Calculated properties

Within HSE06 hybrid DFT, a gallium dopant on a lithium site in rhombohedral lithium niobate [R3c, No. 161] (with the pure elements as reservoirs) (remark: not checked against measurements) is found to have a formation energy ΔEf with the Fermi level at the center of the bandgap of -0.46 eV.

Within DFT (PBEsol), polar orthorhombic (Pca21) HfO2 with Ti on 12.5% of the cation sites ((111) film at -2% biaxial strain, one quasi-random Hf28Ti4O64 cell, uniform polarization reversal through the tetragonal structure) (remark: the same calculation in r2SCAN+rVV10 missed its lab check; the tetragonal structure is distorted; real films switch at far lower fields) is found to have an intrinsic coercive field from the maximum slope of the switching path, forward of 11.0 MV/cm and a homogeneous-switching coercive field from the path's steepest slope, backward of 12.6 MV/cm.

Within PBEsol on rescaled r2SCAN geometries, an iodine interstitial defect in tantalum carbide [Fm-3m, No. 225] (most stable site, I takes a site of C and pushes that atom out, I next to 6 Ta and 12 C, host C displaced off the lattice sites, I taken from HI with release of H2) (remark: not checked against measurements; the small cell strains the interstitial, raising its energy) is found to have a heat of solution without zero-point correction of 13.87 eV and a zero-point-corrected dissolution energy (zero-point term from r²SCAN) of 13.90 eV.

An ordered alloy formed by replacing 1 out of every 16 Mo atoms with In in molybdenum [Im-3m, No. 229] (neutral Mo15In cell of symmetry Pm-3m, in tension along [100], other stresses relaxed) was studied in r2SCAN meta-GGA, where its [010] lateral strain at a longitudinal tensile strain of 12.5% equals -3.7 % and its [010] lateral strain at a longitudinal tensile strain of 15% equals -4.6 %.

Within r2SCAN on HSE06 geometries, a molybdenum substitutional in diamond-cubic germanium (at the measured lattice, charge 0, spin 1, about Td symmetry, nucleus: Ge with 4 Ge at 2.45 Å, 4.03 Å from the atom with the most spin, mean of 12 alike) is found to have a spin density integrated over the atom's Voronoi cell of 0.014 electrons.

A Zn atom (bonded to 5 O; 3.32 Å from the defect) at interstitial H (charge -1; as a hydroxyl; nearest metals In at 2.2 Å, In at 2.5 Å, Zn at 2.5 Å, In at 2.9 Å and Zn at 3.2 Å) in amorphous In-Zn oxide (In:Zn = 2:1) was studied in r2SCAN meta-GGA (remark: not checked against measurements; a learned potential made the glass; it may ionize in a larger cell; metals trap two of the electrons, and in HSE06 such forms are almost never as stable as charge +1; without the cell's charged background, about 0.2 eV higher per unit of positive charge; with the core hole its sign may differ), where its Zn 1s BE shift (initial state only) vs. mean Zn BE of the defect-free film equals -0.42 eV and its Zn 1s binding energy shift in the initial-state approximation, relative to the same atom without the defect equals -0.13 eV.

a vacuum-separated HfO2 (100) slab containing 6 cation planes and constructed from the non-centrosymmetric orthorhombic structure (space group Pca2_1) (polar axis c, 1×2 cell, bare, doped with 1 Ca for Hf and 1 O vacancy per 51 Å² cell, dopants in the middle layers) was studied in r2SCAN+rVV10 (remark: not checked against measurements; the doped film is only metastable), where its average bond-vector change from doping in the 1-from-surface cation layer, both-face mean equals 0.24 Å, its average bond-vector change from doping in the 2-from-surface cation layer, both-face mean equals 0.28 Å and its average bond-vector change from doping in the 3-from-surface cation layer, both-face mean equals 0.28 Å.

Within RPBE, an ordered alloy with V substituting for 1 of 8 Ti atoms in titanium nitride [Fm-3m, No. 225] (neutral Ti7VN8 cell of symmetry Fm-3m, in tension along [100], other stresses relaxed) (remark: not checked against measurements; earlier instabilities weren't tested; the pure host has one before its peak; too small to tell from the k-mesh's error) is found to have a change in ideal tensile strength relative to the pure host of -0.4 %.

A surface Ga atom (bonded to 3 As, and to I of the adsorbate; 0.2 Å below the adsorbate-free surface's top heavy atom) beside reacted SiH2I2 (split into H2ISi (on As) and I (on Ga)) on bare, unpassivated (110) GaAs (coverage 0.74 per nm²) was studied in HSE06 ΔSCF on r2SCAN+rVV10 geometries (remark: its lab check passed, but had no case like this; other products may be lower), where its Ga 2p3/2 binding energy shift relative to the substrate peak equals 0.20 eV.

initially unpassivated In0.5Ga0.5As(110) with chlorine adsorbed to an areal density of 12.3 atoms/nm² (1.46 nm² cell) was studied in r2SCAN+rVV10 (remark: a rebuilt layer, which a real surface needn't reach; the alloy is an ordered stand-in), where its mean net Bader charge before modification, lifted surface Ga atoms bonded to 4 added Cl atoms equals 0.67 e and its mean net Bader charge after modification, lifted surface Ga atoms bonded to 4 added Cl atoms equals 1.65 e.

Within r2SCAN meta-GGA, a Zn atom (bonded to 4 O; 3.92 Å from the defect) at an O vacancy with two H 4.1 and 4.2 Å away (charge 0; as two H on metals; the missing O was bonded to 4 In; the metals nearest to the vacant site are In at 2.3 Å, In at 2.6 Å, In at 2.6 Å, In at 2.8 Å and Zn at 3.0 Å) in non-crystalline In-Zn oxide of metal composition In:Zn = 1:2 (remark: such values missed their lab check; a learned potential made the glass; the sign means little, as η is near 1) is found to have a nuclear quadrupole coupling constant C_Q of ⁶⁷Zn of 15.6 MHz and an EFG asymmetry parameter η of 0.90.

Within rev-vdW-DF2, the reaction Pt(cyclo[CCHCHCHCH])* → Pt* + cyclo[CCHCHCHCH]* on Pt(111) (remark: this method missed its lab check; an adsorbate's ring lies on the surface, and has nearly left its metal; the saddle has no imaginary mode on a rigid slab) is found to have an Ea from the adsorbed reactant of 0.96 eV.